Calculated properties

PBE0-D3(BJ) on r²SCAN+rVV10 geometries gives the reaction Zn-O + CH3OH → Zn-OCH3 + H-O of one molecule with one Zn-O bond in a-InGaZnO₄ (for cleavage of one typical 1.95 Å bond between the Zn under attack (bound to 4 O) and the departing O (bound to 2 Zn and 2 In, at 93°, 93° and 127° to that bond)) (remark: the same calculation in r2SCAN+rVV10 missed its lab check on reaction energies; a learned potential made the glass; other bonds change too; the search is unsure in glasses with a metal; the molecule falls apart with no barrier; the attacked bond doesn't fully break; includes a lasting rearrangement of the glass) a net reaction energy E_rxn (reference: molecule in vacuum and empty glass matrix, negative values favorable) of 2.53 eV. r2SCAN meta-GGA predicts that polar o-ZrO₂ with 6.25% of the cations replaced by Lu and 1.56% of the O sites left vacant as compensation (ε = 0% (biaxial), (001) film, Zr₃₀Lu₂O₆₃ SQS supercell, uniform P reversal along the tetragonal-mediated path) (remark: not checked against measurements) has a ferroelectric switching barrier of 31.4 meV per formula unit, an energy of the switched state relative to the initial state, with the dopant sites unchanged of 8.9 meV per formula unit and a Ps along c (ΔP/2) of 47.1 μC cm⁻². rev-vdW-DF2//r²SCAN+rVV10 predicts that dicobalt hexacarbonyl tert-butylacetylene adsorbed on bare hexagonal La2O3(0001) (adsorbed as the whole molecule, 0.83 per square nanometre) (remark: not checked against measurements) has a binding energy to the surface (negative if bound) of -1.24 eV. rev-vdW-DF2 predicts that the band of the up-and-down vibration of H bonded to three Ru (one mode per cell) at the reacting site after the step H2O → OH* + H* (H2O dissociates at a bond to H) on clean Ru(0001) (A_cell = 1.0 nm²) (remark: not checked against measurements; the product may have lower forms) has an out-of-plane IR intensity per cell of 0.2 km/mol. DFT (PBEsol) predicts that gallium and phosphorus co-doped Hf₀.₅Zr₀.₅O₂, antipolar orthorhombic phase (Pbca), at 9.38% and 9.38% of cation sites, respectively (fully relaxed, single Hf₁₃Zr₁₃Ga₃P₃O₆₄ SQS) (remark: not checked against measurements) has a min(apc, bpc, cpc) of 4.975 Å, a bpc (apc ≤ bpc ≤ cpc) of 5.104 Å and a max(apc, bpc, cpc) of 5.209 Å. rev-vdW-DF2 predicts that surface-bound NiI₂ on aluminum-terminated NiAl(100) (remark: this method missed its lab check) has a ΔE_ads (negative for stable adsorption) of -5.50 eV and a reaction energy of formation from solid nickel, gaseous HI and gaseous H₂ of -4.61 eV. PBEsol on r²SCAN geometries predicts that Bi diffusing by the vacancy mechanism in VN (P6̄m2) (replacing vanadium, with a vanadium-site vacancy as its partner) (remark: not checked against measurements; a structure wasn't relaxed in its final electronic state) has an impurity–vacancy binding energy (positive if attractive) of 1.14 eV. rev-vdW-DF2 gives the aluminum–Cl bond-breaking step Al(CH₃CH(CH₂)CH₃)Cl* → Al(CH₃CH(CH₂)CH₃)* + Cl* on the Al-terminated D023 ZrAl₃(110) slab (remark: this method puts whole depositions too far uphill) an energy of reaction with all species adsorbed separately of 0.03 eV. optB86b-vdW predicts that a bilayer of GaSe-type In2SSe (S-In-In-Se from the bottom) in AbbA AbbA stacking (anion positions in capital letters, lowest atomic plane first) (remark: not checked against measurements) has a ΔV (top vacuum − bottom vacuum) of 473.5 mV. r²SCAN + harmonic transition-state theory predicts that a regular Ge-O bond near the interface of HfO₂ on Ge(001) (0.0 Å into the Ge from interface 1, the upper (001) face of Ge against HfO2, total charge 0, reaction: Ge-O + H2 → Ge-H + H-O) (remark: one path at one site in one model; the bonds that change differ from those named; an end point may not be fully relaxed; only H's modes are counted; no tunnelling; not checked against measurements) has a forward kinetic isotope effect, kH/kD, at 125 °C of 2.4, a forward kinetic isotope effect, kH/kD, at 400 °C of 2.1, a kH/kD for the reverse reaction at 125 °C of 3.8 and a kH/kD for the reverse reaction at 400 °C of 2.4. ωB97M-V/SMD//B3LYP-D4 gives the third transition state in the aqueous cleavage of the In-Sb bond of InCl2(H2O)-SbH2 (a cluster model of InSb) by HBr (3 further explicit waters, etchant at 1 mol/L, its parts already together, a path on which the metal first binds the new group; at this point: In-Sb breaks) a Wiberg index of the scissile In–Sb bond to the leaving group of 0.19. HSE06 hybrid DFT predicts that Fᵢ–Ca_Hf in monoclinic HfO₂ (P2₁/c) (spin magnetic moments of 1 and 0 μB in charge states -2 and -3, respectively, metastable in charge state -3) (remark: one charge is never the lowest (negative U); such values missed their lab check) has a Franck–Condon shift dFC in charge state -2, from the geometry of charge state -3 of 1.52 eV, a Huang-Rhys parameter for charge state -2, from the relaxed geometry of charge state -3 of 42, an effective vibrational energy ħΩ of the charge -2 state along the -2/-3 configuration coordinate of 32 meV, a Franck–Condon shift dFC in charge state -3, from the geometry of charge state -2 of 1.84 eV, a Huang-Rhys parameter for charge state -3, from the relaxed geometry of charge state -2 of 52 and an effective vibrational energy ħΩ of the charge -3 state along the -2/-3 configuration coordinate of 32 meV. RPBE//rev-vdW-DF2 gives the splitting of surface-bound CH₃CH(CH₃)OH into surface-bound CH₃CH(CH₂)OH and H on the iridium (111) surface already carrying 1.9 cyclopentadienyl ligands per square nanometer (lateral cell area: 1.61 nm²) (remark: the layer has a lower arrangement that the search missed; it binds differently on the clean surface; the clean surface's cell may differ in width) a ΔETS relative to the clean surface (gas-phase reference for both) of 0.58 eV. r2SCAN meta-GGA gives the nearest metal to an H on metal at an O vacancy holding one H (charge -1; with two electrons trapped on metals) in amorphous indium gallium zinc oxide with an atomic ratio of In:Ga:Zn = 5:1:6 (remark: such values missed their lab check, which had only other elements; a learned potential made the glass; most sites may ionize in a larger cell; some sites include a lasting rearrangement of the glass; most sites are probably less stable than at charge +1) an absolute value of C_Q(¹¹⁵In), averaged over 8 In-occupied sites of 250 MHz, a minimum magnitude of the ¹¹⁵In quadrupolar coupling constant C_Q over 8 In sites of 126 MHz, a ¹¹⁵In C_Q magnitude (max. of 8 In sites) of 347 MHz and a site-to-site variation in the absolute ¹¹⁵In quadrupole coupling constant C_Q (1σ, 8 indium sites) of 82 MHz. r²SCAN+rVV10 predicts that the band of the C-C stretch of CH3 bonded to C (one mode per cell) at the reacting site after the step Hf-O-H* + ZnEt2 → Hf-O-ZnEt* + C2H6 (earlier: HfCl4 binds at O-H and loses Cl as HCl, then H2O replaces the grafted group's Cl with OH, releasing HCl (three times)) on hydroxylated α-cristobalite SiO₂(101) (single silanols, 4.9 OH/nm²) (A_cell = 1.6 nm²) (remark: such values missed their lab check in r2SCAN+rVV10; the product may have lower forms) has a wave number (harmonic) of 1018 cm^-1 and a harmonic vibrational frequency upon H-to-D isotopic substitution of 885 cm^-1. r²SCAN+rVV10 predicts that the reaction Ta-O + HBr → Ta-Br + H-O of one molecule with one Ta-O bond in amorphous Ta2O5 (at one 2.01 Å bond picked for a low transition state, with the attacked Ta bonded to 5 O, and the leaving O to 3 Ta at angles of 100° and 141° to the bond) (remark: not checked against measurements; a learned potential made the glass; the search is unsure in glasses with a metal) has a ΔE(free molecule + empty glass → pre-reaction complex) of 0.30 eV. rev-vdW-DF2 predicts that an ordered monolayer of the carboxylic acid C7H6O2 (R-COOH → RCOO* + H*, R = phenyl, H* on a surface anion) on alpha-phase Al₂O₃ with a clean exposed (11̄02) plane (2.74 molecules per square nanometre, with 2 in the computational cell) (remark: this kind of calculation missed its lab check; such changes were mostly too negative) has a work function change upon coating (vacuum level shift, no band bending) of -1.10 eV. rev-vdW-DF2//r²SCAN+rVV10 predicts that a neutral Se atom on Sb's site in clean GaSb (110) facet (lateral cell area of 1.58 nm²) (remark: r2SCAN+rVV10 missed its lab check; may include the trapping of the dopant's carrier) has an E_seg (layer 6 → top layer), negative if favorable of -0.52 eV, a segregation energy from the 6th to the 2nd atomic layer, negative if favorable of -0.18 eV, an E_seg (layer 6 → layer 3), negative if favorable of 0.00 eV and a segregation energy from the sixth to the fourth atomic layer, negative if favourable of -0.07 eV. PBEsol on HSE06 geometries gives Mg on B's site in BN (F-43m) (charge 0, spin 1/2, about C3v symmetry, nucleus: N with 4 B at 1.56 Å, 4.85 Å from the atom with the most spin, mean of 3 alike) a ¹⁴N isotropic hyperfine coupling constant of 0.53 MHz, an axial part b of the ¹⁴N hyperfine interaction (A∥ = a_iso + 2b) of 0.81 MHz, a ¹⁴N NQCC of 0.07 MHz and a net spin within the atom's Voronoi cell of 0.012 electrons. RPBE//r²SCAN+rVV10 predicts that the removal of one surface atom as CF(g) on diamond(100)-(2×1), with one H on each dimer atom, after replacing 11.9 H per nm² by F (A = 1.01 nm² per surface cell) (remark: not checked against measurements; an upper bound) has a removal energy of the most easily removed site found, with surface species providing any ligands of 7.68 eV. LAK on r²SCAN geometries predicts that an O atom (bonded to 3 In and 1 Zn; 3.81 Å from the defect) at an O vacancy with one H 3.5 Å away (charge -1; as H on metal; the missing O was bonded to 1 Ga and 3 Zn; the metals nearest to the vacant site are Zn at 1.5 Å, Ga at 1.7 Å, Zn at 2.0 Å, In at 3.3 Å and Ga at 3.5 Å) in amorphous indium gallium zinc oxide with an atomic ratio of In:Ga:Zn = 3:2:1 (remark: such values missed their lab check; a learned potential made the glass; metals trap two of the electrons, and in HSE06 such forms are almost never as stable as charge +1) has an oxygen-17 quadrupolar coupling C_Q of 3.25 MHz. HSE06 on r²SCAN geometries gives Si (Fd-3m) with S on 0.781% of the Si sites (3.9×10²⁰ cm⁻³) (periodic array of neutral dopants, at the undoped r2SCAN lattice, no spin-orbit coupling) (remark: not checked against measurements; its carriers are neither clearly free nor bound) a host-core-aligned shift of the valence band maximum (VBM) with doping of -0.042 eV, a spectral weight PKm(k) of the valence band edge state of 97 % and a fraction of the valence band edge state on sulfur of 0.6 %. PW6B95-D3(BJ)//ωB97X-D3(BJ) predicts that the gas-phase abstraction Ir(CH3NC(CH3)NCH3)(CO)₂ + OH → Ir(CH₃NC(CH₃)NCH₂)(CO)₂ + H₂O (Me-amd: N,N'-dimethylacetamidinate) (remark: the same calculation in ωB97M-V missed its lab check on transition metals' reaction enthalpies) has a ΔHr(T = 298 K) of -126.4 kJ/mol. harmonic transition-state theory on rev-vdW-DF2 gives CH₂C(CH₂)N(ads) → CH₂CN(ads) + CH₂(ads) on NiSi(111) (Ni/Si termination, Ni precoverage 2.6 nm⁻²) (lateral cell area: 1.16 nm²) (remark: this method missed its lab check on clean surfaces' barriers; the barrier may be too low, as DFT didn't follow the whole path) a decadic logarithm of the forward rate coefficient in s⁻¹ at 200 °C of -2.1, a decadic logarithm of the forward rate coefficient in s⁻¹ at 300 °C of 0.7, a decadic logarithm of the forward rate coefficient in s⁻¹ at 400 °C of 2.6 and a log10 of the reverse reaction rate per site in s⁻¹ at unit coverages and 300 °C of 2.3. rev-vdW-DF2 predicts that O₂ coadsorbed with acac on Rh(211) (acac preadsorbed at 1.7 nm⁻²) (1.78 nm² cell, acac: acetylacetonate) (remark: an adsorbed state may be short-lived) has a closest O(ads)–Rh(surf) contact of 1.93 Å and an adsorbate O–O bond length of 1.39 Å. RPBE//r²SCAN+rVV10 predicts that the etch step (*Ge)(*GeH)2Ge(OH) + H2O(g) + H2O(g) → (*Ge)(*GeH)Ge(OH)2 + *GeH2 + H2O(g) (H2O breaking the Ge-Ge chain bond, with a second H2O as the proton's relay) on (110) surface of germanium with every outermost atom terminated by a single hydrogen atom (1.36 nm² slab model) (remark: r2SCAN+rVV10 missed its lab check on barriers; a lower path may exist) has an energy barrier from the adsorbed reactants to the transition state of 2.77 eV, a transition-state energy minus the sum of the isolated reactant energies of 2.42 eV and a reverse barrier from the adsorbed products of 0.96 eV. a mean-field microkinetic model on rev-vdW-DF2 (worse than guessing on published processes) predicts that thermal ALD of CuAl on Al/Cu-terminated η2-CuAl(001) (axes b < c < a) from [Cu(Me-amd)]2, then Al(N(CH3)2)3, then H2 (doses: 10 Pa for 2 s then 100 Pa for 10 s then 100 Pa for 10 s, with 5 s purges, Me-amd: N,N'-dimethylacetamidinate) (remark: this model missed its lab check; growth from the precursor alone may be false; the precursor already loosens a ligand as it lands; the model has no sink for the precursor's carbon, so any that stays limits growth; by-products leave only because the model's crowding weakens their binding; the cycles deposit an excess of the co-reactant's metal, off the film's composition, with solid AlN favoured; the amount may depend on the film's assumed reach; the co-reactant alone keeps depositing its own metal) has a net growth per cycle of aluminum at a deposition temperature of 300 °C of 170000 atoms/nm² and a net growth per cycle of copper at a deposition temperature of 300 °C of 15 atoms/nm². transition-state theory on RPBE//r²SCAN+rVV10 predicts that the reaction ZnEt* → Zn* + Et* (further dissociation; following ZnEt2 → ZnEt* + Et*; the grafted Zn is bonded to one N of the surface) on bare TiN(100) facet (lateral cell area of 1.16 nm²) (remark: not checked against measurements; this method's largest rise lies between other states) has a log10 k (s⁻¹) for barrier crossing from the initial state of the path, 100 °C of 11.5, a log10 k (s⁻¹) for barrier crossing from the initial state of the path, 200 °C of 11.7, a log10 k (s⁻¹) for barrier crossing from the initial state of the path, 300 °C of 11.8 and a log10 k (s⁻¹) for barrier crossing from the initial state of the path, 400 °C of 11.9. LAK on r²SCAN geometries gives an O atom (bonded to 3 Ga; 3.10 Å from the defect) at interstitial H (charge +1; as a hydroxyl; nearest metals Ga at 2.4 Å, Ga at 2.4 Å, Ga at 2.8 Å, Ga at 3.0 Å and Ga at 3.3 Å) in amorphous Ga₂O₃ (remark: such values missed their lab check; a learned potential made the glass) an oxygen-17 quadrupolar coupling C_Q of 5.09 MHz. LC-ωPBE-D3(BJ)/SMD//B3LYP-D4 predicts that OH⁻-mediated Al–As bond scission in the AlAs model cluster AlCl₂(H₂O)-AsH₂ in water (explicit solvation +3 H2O, 1 M etchant, an alternative to the best path found, hydrolysis mechanism) (remark: this method missed its lab check; the metal has fewer neighbors than in many solids, so may react far more easily than its film; the metal may hold too few waters; ωB97M-V's barriers on metals are below measured ones) has a Δ‡G at 25 °C (greatest increase from the reactants or any preceding local minimum) of 56.2 kJ/mol. r²SCAN+rVV10 predicts that a surface N atom (bonded to 2 Si, and to C of the adsorbate; 0.2 Å below the adsorbate-free surface's top heavy atom) beside reacted HCOOH (split into OH (on Si) and CHO (on N and Si)) on bare (0001) β-Si₃N₄ (θ = 0.67 nm⁻²) (remark: the surface is metastable, as it has a lower form; other products may be lower) has an internuclear distance of the nitrogen-silicon bond of 1.82 Å and a N–C bond length to the adsorbate of 1.32 Å. r²SCAN+rVV10 predicts that a single W adatom on the Ta(110) surface alloy with 25 at.% Mg in the outermost layer (remark: not checked against measurements; the search for paths was incomplete; the adatom is metastable, as it's lower once it enters or rearranges the surface; a saddle lies slightly off the traced path; the added element's arrangement is assumed) has a lowest hopping diffusion barrier of 1.952 eV.